Simulation summary

[PET-OMat-S (machine-learned potential)] AsCe2N in No. 166: formation energy = -1.35 eV per atom
[LDA] MnP-type WP in Pnma, (100) surface, 14.2 Å film: mean distance to the nearest neighbour = 2.435 Å, distance between the film's outermost nuclei = 13.05 Å, shortest distance between two atoms = 2.400 Å
[GGA-PBE] AlAs4Ga2In2Sb in No. 8: formation energy = -0.29 eV per atom
[HSE06] hafnium titanium oxide (HfTi3O8) in No. 71, neutral hafnium antisite on the titanium site (HfTi) (site 2 of 2), 36-atom supercell: computed widest gap near the Fermi level = 3.554 eV, computed gap between filled and empty levels = 3.554 eV
[LDA] Ge3N8Si3 in No. 5, oxygen dopant on a nitrogen site (ON) (site 1 of 4), 6.25% O-doped: largest spin moment on one atom = 0.588 μB
[r²SCAN] AsGa3N2 in No. 36, (110) surface plane, t_film = 10.3 Å: ionization potential = 5.63 eV
[rev-vdW-DF2] rhombohedral Al4C3, (11-20) surface plane, t_film = 5.0 Å: electron affinity = 4.57 eV
[HSE06] alpha-O2Pb in No. 60, (100) surface plane, t_film = 5.1 Å: computed band gap = 1.67 eV [experimental value: bulk O2Pb (β, P42/mnm): optical gap = 1.7 eV]